Calculated properties

Within ωB97X-D3(BJ), the gas-phase abstraction Ir(Me-amd)(CO)2 + H → Ir(CH3NC(CH3)NCH2)(CO)2 + H2 (Me-amd: N,N'-dimethylacetamidinate) is found to have a reaction entropy change ΔS at 298 K and a pressure of 1 bar of 1.7 J/(mol K) and a ΔZPE of reaction of -5.5 kJ/mol.

An O atom (bonded to 3 In and 1 Zn at 2.03 to 2.31 Å) in amorphous In-Zn-O with In:Zn = 2:1 (no defects, quench #4) was studied in HSE06 on r²SCAN geometries (remark: such values missed their lab check; a learned potential made the glass), where its ¹⁷O quadrupolar coupling constant C_Q equals 3.06 MHz.

Nitrogen-site carbon complexed with a boron vacancy in c-BN (charge -1, spin 1/2, about Cs symmetry, nucleus: N with 3 B at 1.48 to 1.50 Å, 2.76 Å from the atom with the most spin) was studied in DFT-HSE06, where its nitrogen-14 hyperfine interaction tensor eigenvalue closest to zero equals -9.55 MHz, its nitrogen-14 hyperfine interaction tensor eigenvalue with the middle absolute value equals -10.1 MHz, its A(¹⁴N) principal value (largest in magnitude) equals -18.4 MHz and its core spin-polarisation contribution to the ¹⁴N Fermi contact term equals 2.42 MHz.

Within DFT-r2SCAN, an O atom (bonded to 3 Ga; 3.75 Å from the defect) at interstitial H (charge -1; as H on metal; nearest metals Ga at 1.8 Å, In at 2.0 Å, In at 2.7 Å, Ga at 3.2 Å and In at 3.4 Å) in amorphous In-Ga-O with In:Ga = 1:2 (remark: not checked against measurements; a learned potential made the glass; usually not the lowest form at this charge; without the cell's charged background, about 0.2 eV higher per unit of positive charge; with the core hole its sign may differ) is found to have an initial-state O 1s core-level shift (CLS) from the mean O binding energy in the defect-free film of 0.44 eV and an initial-state oxygen 1s core-electron binding energy minus that of the same atom without the defect of -0.38 eV.

Within DFT-PBEsol, a supported Pt_6 cluster on the θ-TaN(0001) surface with a complete NH layer in the next N positions (best structure from the search, no reaction with the substrate) (remark: the same calculation in r2SCAN+rVV10 missed its lab check; a larger cell may hold a lower, longer shape; rests on an intact structure that is metastable against reacting with the surface; an idealized termination) is found to have an energy gain per atom on clustering of isolated adatoms (positive if clustering is favourable) of 1.89 eV, an adatom detachment energy (one atom, final state an isolated adatom) of 2.20 eV, an energy per atom relative to the bulk metal of 2.25 eV, an E_frag (4 + 2 atoms, fragments adsorbed) of 3.02 eV and an E_frag (3 + 3 atoms, fragments adsorbed) of 2.96 eV.

One triplet O2 molecule in a-HfO2 (at the bottleneck of one simulation cell, centered 1.52 Å from the nearest atom of the unperturbed glass, shortest guest–host contact O···O 2.11 Å) was studied in PBE0-D3(BJ) on r²SCAN+rVV10 geometries (remark: not checked against measurements; a learned potential made the glass; bonds of the glass change; the search can miss sites where the gas takes an electron or reacts; for the intact gas, which may also react with the glass; the gas only turns or shifts at the saddle; the gas is partly an ion, which semilocal DFT favours; some of the gas's spin passes to the glass; a lower path may be missing), where its energy barrier for permeation from the gas phase to the highest saddle point on the most favourable path through the glass equals 4.50 eV and its diffusion barrier (highest point on the lowest-barrier path through the glass, relative to the lowest-energy site) equals 2.55 eV.

gaseous In(acac) (name: (acetylacetonato)indium) was studied in binary-encounter-Bethe (BEB) theory on Hartree-Fock orbitals with an ωB97M-V threshold (remark: this method missed its lab check), where its total electron ionization (EI) cross-section maximum equals 17.9 Å².

The reaction N2H4 → NHNH2* + H* (dissociative adsorption) on adsorbate-free InP(110) (A = 1.47 nm² per surface cell) was studied in r²SCAN+rVV10, where its ZPE(TS) − ZPE(adsorbed state) equals -0.18 eV, its zero-point energy correction to the transition-state energy relative to the separated reactants equals -0.11 eV, its ZPE shift of the initial-state adsorption energy (before reaction) equals 0.07 eV and its zero-point vibrational energy (ZPVE) correction to the reaction energy of the product relative to the separated reactants equals -0.06 eV.

Within DFT-r2SCAN, a Zn atom (neighbours O at 1.94, 1.99 and 2.02 Å; H at 1.58 Å; nearest metal In at 2.95 Å; 1.58 Å from the defect) at an O vacancy holding one H (charge 0; as H on metal; the missing O was bonded to 2 In and 2 Zn; nearest metals In at 1.7 Å, In at 2.1 Å, Zn at 2.5 Å, Zn at 2.7 Å and Zn at 2.9 Å) in amorphous indium gallium zinc oxide with an atomic ratio of In:Ga:Zn = 5:1:6 (remark: a learned potential made the glass; it may ionize in a larger cell; this form is never the stable one in HSE06) is found to have a l = 0 component of the spin population in the atom's PAW augmentation sphere of 0.015 electrons, a l = 1 projected spin population in the atom's PAW augmentation sphere of 0.015 electrons and an on-site d spin population (PAW sphere) of 0.003 electrons.

The mean spectrum of 8 random O atoms in amorphous indium gallium zinc oxide with an atomic ratio of In:Ga:Zn = 2:1:3 (non-defective cell, melt-quench realization 1, spectrum broadened by 1 eV, photon energies calibrated using the experimental ZnO peak) was studied in r²SCAN with a full core hole (remark: such values missed their lab check; a learned potential made the glass), where its O K-edge absorption threshold (taken at a cross-section of 0.25 Mb) equals 532.02 eV, its O K-edge XAS centroid (528–548 eV) equals 538.47 eV, its 1st peak energy in O K-XANES (of 2 peaks) equals 534.2 eV and its position of the 2nd of 2 oxygen K-edge absorption peaks equals 538.7 eV.

one He atom on free-standing graphene with a four-atom hole (one C and its three neighbours) (in its physisorption well) was studied in r²SCAN+rVV10, where its distance along the surface normal from the sheet mid-plane equals 2.55 angstrom, its in-plane radial distance r from the defect center equals 0.03 angstrom, its He Bader charge equals -0.01 e, its smallest separation between the guest helium and any carbon atom of the host sheet equals 3.39 angstrom, its max. atomic displacement (sheet) equals 0.00 angstrom and its total spin moment M_s equals 1 μ_B.

An O atom (bonded to 2 In, 1 Ga and 1 Zn; 3.85 Å from the defect) at interstitial H (charge -1; as H on metal; nearest metals Zn at 1.7 Å, Ga at 2.0 Å, In at 2.2 Å, In at 2.3 Å and Zn at 2.9 Å) in amorphous indium gallium zinc oxide with an atomic ratio of In:Ga:Zn = 2:3:1 was studied in HSE06 on r²SCAN geometries (remark: such values missed their lab check; a learned potential made the glass; usually not the lowest form at this charge; the sign means little, as η is near 1), where its ¹⁷O quadrupolar coupling constant C_Q equals 2.02 MHz.

Within DFT-r2SCAN, a Zn atom (bonded to 4 O; 2.97 Å from the defect) at interstitial H (charge -1; as a hydroxyl; nearest metals Zn at 2.2 Å, Ga at 2.6 Å, Ga at 2.7 Å, Ga at 2.8 Å and Ga at 2.9 Å) in amorphous Ga-Zn oxide (Ga:Zn = 5:1) (remark: such values missed their lab check; a learned potential made the glass; metals trap two of the electrons; includes a lasting rearrangement of the glass) is found to have a ⁶⁷Zn quadrupole coupling constant (C_Q) of 15.8 MHz and an EFG asymmetry parameter η of 0.01.

The recoil ejection of SiH from the surface of 2×1-reconstructed Si0.5Ge0.5(100) with one H on each dimer atom, modified by adding O at 1.6 per nm² (single-trajectory MD, 11.69 eV recoil of the whole SiH group along the outward surface normal, 2 Si-Ge and 1 Si-O bonds to the surface, Si 1.36 Å below the highest atom, 1.22 nm² cell, 0 K) was studied in r²SCAN molecular dynamics, where its spin magnetic moment within the atom-centered spheres of the SiH at 73.93 fs into the trajectory equals 0.25 μ_B and its spin magnetic moment within the atom-centered spheres of the SiH at 94.84 fs into the trajectory equals 0.28 μ_B.

Zinc diffusion via vacancies in Re [P6_3/mmc] (on the Re sublattice, in a pair with one Re vacancy) was studied in RPBE on r²SCAN geometries (remark: not checked against measurements), where its 3D migration barrier equals 1.73 eV, its highest transition-state energy among the impurity hops, referenced to the ground-state impurity–vacancy complex equals 1.14 eV and its vacancy–solute binding energy, positive for attraction equals 0.21 eV.

Within r²SCAN+rVV10//rev-vdW-DF2, the dissociation of adsorbed AlH(CH3)2 into adsorbed AlH(CH3) and CH3 on the Al/Sc-terminated Al3Sc(111) surface bearing 3.0 cyclopentadienyl (Cp) per nm² (in-plane cell area 2.03 nm²) (remark: the same calculation in rev-vdW-DF2 missed its lab check on clean surfaces' barriers; the surface itself rearranges; may include a further rebuilding of the surface) is found to have an activation barrier relative to the adsorbed reactant of 0.71 eV, a reverse activation energy relative to the separately adsorbed products of 1.00 eV and a transition-state energy relative to the gas-phase reactant of -0.67 eV.

The reaction As (adatom) + P (top layer) → As (top layer) + P (adatom) (an adatom's exchange into the top layer) on clean GaP(110) surface (A = 1.25 nm² per surface cell) was studied in RPBE//r²SCAN+rVV10 (remark: not checked against measurements), where its activation energy equals 0.92 eV and its reverse activation energy equals 0.59 eV.

the R3m phase of InGaZnO4 with tungsten impurities occupying 4% of the zinc lattice sites (4.9×10²⁰ per cm³) (layered crystal, Ga and Zn never sharing a layer, neutral dopant supercell, cell not relaxed after doping (undoped r2SCAN lattice), 3m site, no spin-orbit) was studied in TASK on r²SCAN geometries (remark: not checked against measurements), where its lowest min.-spin W d-level centroid in the CB, E − E_VBM equals 4.92 eV, its minimum energy of the lowest spin-minority W d level in the CB, measured from the valence band maximum equals 4.73 eV, its top of the lowest minority-spin W d level in the conduction band above the valence band edge equals 5.04 eV, its occupation of the lowest minority-spin W d level in the conduction band equals 0.0 % and its PDOS weight on W of the lowest minority-spin W-d conduction-band level equals 60 %.

gaseous ZrBr4 (name: zirconium tetrabromide) was studied in binary-encounter-Bethe (BEB) theory on G0W0 levels//ωB97X-D3(BJ) (remark: not checked against measurements), where its Maxwell-averaged electron ionisation rate coefficient ⟨σv⟩ at T_e = 2 eV equals 5.7e-16 m³/s, its Maxwell-averaged electron ionisation rate coefficient ⟨σv⟩ at T_e = 3 eV equals 5.2e-15 m³/s, its Maxwell-averaged electron ionisation rate coefficient ⟨σv⟩ at T_e = 5 eV equals 3.4e-14 m³/s and its Maxwell-averaged electron ionisation rate coefficient ⟨σv⟩ at T_e = 10 eV equals 1.7e-13 m³/s.

Within ωB97M-V/SMD//B3LYP-D4, water-induced Sn–O bond scission in aqueous Sn(OH)-OSnOH (a molecular model of SnO) (+3 explicit H2O, pure H2O, hydrolysis) (remark: this method missed its lab check; rough, as its top isn't a saddle; the metal has fewer neighbors than in many solids, so may react far more easily than its film; the metal may hold too few waters; ωB97M-V's barriers on metals are below measured ones; forms with a further bridge, which can be much lower, were left out) is found to have a gas-phase electronic contribution to the activation free energy at 25 °C of 36.4 kJ/mol, a ΔΔG‡_solv (continuum model, 25 °C) of 0.3 kJ/mol, a ZPE contribution to ΔG‡ at 25 °C of -10.3 kJ/mol, a thermal enthalpy contribution to the Gibbs free energy of activation at 25 °C of 1.6 kJ/mol and an entropic component of the activation free energy (−TΔS, 25 °C) of -4.9 kJ/mol.

AlCl3 + CH3C(O)OH → Al(CH3C(O)O)Cl2 + HCl (protonolysis, gas phase) was studied in ωB97X-D3(BJ), where its bond length r(Al–Cl) (reactant 1, reacting bond) equals 2.07 angstrom, its first-reactant Mayer bond order for the Al–Cl bond that undergoes reaction equals 1.27, its Al partial charge in the first reactant (Hirshfeld scheme) equals 0.54 e, its H–O interatomic distance for the bond undergoing reaction in the second reactant equals 0.97 angstrom and its H–O Mayer bond order in the second reactant (reacting bond) equals 0.95.

Migration of the iron interstitial in Mo2N [I4_1/amd] was studied in PBEsol on r²SCAN geometries (remark: not checked against measurements; the host's order may not be its lowest; the perfect host can distort, which makes this less sure), where its 3D migration barrier equals 1.23 eV and its dissolution energy of Fe at the rate-limiting saddle point (reference: bulk iron) equals 4.34 eV.

Within HSE06+D3(BJ), interstitial oxygen near the interface between amorphous Al2O3 and monolayer MoS2 (0.2 Å into the monolayer MoS2 from interface 1, bonded to 1 S at charge 0, bonded to 1 Al + 1 S at charge -2) (remark: one site in one model; includes a wider rearrangement of the stack; not converged with the cell's size; this method missed its lab check) is found to have an effective U for charge state -1 of 0.10 eV.

An O vacancy with added 2 F (charge 0; 0.3 Å into the amorphous HfO2 from the interface; nearest its centre are F at 0.9 Å, F at 1.6 Å and In at 2.3 Å) in a stack of amorphous InGa3Zn2O8 capped with amorphous HfO2 was studied in PBEsol on HSE06 geometries (remark: atoms' shifts narrowly missed their lab check; one small model of the interface), where its defect-induced O 1s core-level binding-energy shift without final-state effects, for an individual atom 2.9 Å from the defect centre equals -0.03 eV, its defect-induced Hf 4f core-level binding-energy shift without final-state effects, for an individual atom 2.9 Å from the defect centre equals -0.08 eV, its defect-induced chemical shift of the oxygen 1s binding energy (initial state, one atom, 3rd highest value among 3 environments at 3.0 Å from the defect centre) equals -0.26 eV, its initial-state O 1s core-electron binding energy shift (ΔCEBE) induced by the defect on one atom lying 3.0 Å from its centre, the 2nd of 3 classes at that radius from highest to lowest value equals -0.04 eV, its defect-induced O 1s XPS binding energy shift in the initial-state approximation for the one atom of the highest-valued of 3 types located 3.0 Å from the center of the defect equals 0.13 eV and its defect-induced O 1s core-level binding-energy shift without final-state effects, for an individual atom 3.3 Å from the defect centre equals -0.54 eV.

Within r²SCAN+rVV10, the etch step (*O)3SiF + HF(g) + H2O(g) → (*O)2SiF2 + *OH + H2O(g) (HF breaking the Si-O back bond, with H2O as the proton's relay; once the site has reacted with 1 HF) on siloxane-terminated α-quartz SiO2(0001), bare (simulation cell of 1.44 nm²) (remark: this method missed its lab check on barriers) is found to have an activation energy from the adsorbed state of 0.59 eV, a saddle-point energy relative to the separated-reactant asymptote of -0.33 eV and an E_a,rev (from adsorbed products) of 0.09 eV.

a shorted capacitor of polar (Pca21) ZrO2 (111) between Ru(0001) electrodes (6 cation planes thick, hcp Ru strained to fit the film, abrupt single-domain model, polarization counted from cubic fluorite, with 1 O added for each outermost cation at its top interface, polarized toward the top interface) was studied in TASK on r²SCAN+rVV10 geometries (remark: the same calculation in HSE06 missed its lab check), where its n-type SBH (polarization away from the interface) equals 1.97 eV, its electron barrier height for polarization directed toward the interface equals 2.59 eV, its E_F − E_V at the interface that the polarisation points away from equals 3.13 eV and its p-type Schottky barrier with polarisation pointing towards the interface equals 2.50 eV.

A Ga atom (bonded to 5 O; 3.06 Å from the defect) at an O vacancy holding one H (charge -1; as H on metal; the missing O was bonded to 3 Ga; nearest metals Ga at 1.9 Å, Ga at 1.9 Å, Ga at 2.0 Å, Ga at 2.6 Å and Ga at 3.2 Å) in amorphous Ga2O3 was studied in LAK on r²SCAN geometries (remark: such values missed their lab check; a learned potential made the glass; metals trap two of the electrons), where its NQCC C_Q for Ga-71 equals -15.6 MHz.

Within transition-state theory with Eckart tunneling on CCSD(T)//ωB97X-D3(BJ), the gas-phase protolysis SiH2Cl2 + HBr → SiHBrCl2 + H2 (remark: the same calculation in ωB97M-V missed its lab check on rates; its basis overbinds saddles with such heavy atoms, so the barrier is probably too low) is found to have a log10(k_∞/cm³ molecule⁻¹ s⁻¹) at 100 °C of -35.5, a log10(k_∞/cm³ molecule⁻¹ s⁻¹) at 200 °C of -30.7, a log10(k_∞/cm³ molecule⁻¹ s⁻¹) at 300 °C of -27.5 and a log10(k_∞/cm³ molecule⁻¹ s⁻¹) at 400 °C of -25.2.

A free-standing 0.6 nm diameter [110] nanowire of TaC [Fm-3m] (8 atoms per repeat, as Ta4C4) was studied in DFT-r2SCAN (remark: magnetic here, unlike the bulk, perhaps spuriously), where its mean bond-length relaxation (d_relaxed − d_ideal)/d_ideal from the ideal cut equals -4.1 % and its max. NW cross-sectional width (nucleus to nucleus) equals 4.9 angstrom.

Within r²SCAN molecular dynamics, the recoil ejection of Cu from the surface of bare Cu2O(111) (kick along the outward normal to the Cu atom, which has 1 Cu-O bond to the surface and lies 1.23 Å below the highest atom, 1.24 nm² cell at 0 K) (remark: not checked against measurements) is found to have an estimated outward translational energy of the desorbed Cu atom after a recoil of 5.508 eV of 1.40 eV.

the homogeneous gas reaction in which Ti(CH3)Cl3 and Al(C2H5)3 swap ligands to yield Ti(C2H5)Cl3 and Al(C2H5)2(CH3) was studied in ωB97M-V//ωB97X-D3(BJ) (remark: not checked against measurements), where its heat of reaction ΔH at 298 K equals -13.9 kJ/mol, its reaction Gibbs free energy (T = 100 °C, p = 1 bar) equals -21.3 kJ/mol, its reaction Gibbs free energy (T = 200 °C, p = 1 bar) equals -23.0 kJ/mol, its reaction Gibbs free energy (T = 300 °C, p = 1 bar) equals -24.7 kJ/mol and its reaction Gibbs free energy (T = 400 °C, p = 1 bar) equals -26.3 kJ/mol.

Within HISS, Al2O3/GaN(0001) with Fe_Ga near the interface (in the GaN, 3.4 Å away from interface 1 with Al2O3, gallium face (0001)) (remark: one site in one model) is found to have an E_t − E_v (0/-1), GaN of 2.74 eV.